Compound; Space group; System; Functional; Calculated minimum vertical band gap [eV]
LiLa2TaO6; P21/c; at 6 GPa; DFT-r2SCAN; 4.498